First-principles data

| crystal | symmetry | case | method | result |
|---|---|---|---|---|
| intermetallic FeCo4Ni8 | C2/m, monoclinic | (110) facet, slab thickness = 9.5 Å | PBEsol | work function φ 4.63 eV |
| scandium iodide (ScI3) | R-3, rhombohedral | sheet, number of layers: 4 | HSE06+D3 | EA 3.66 eV |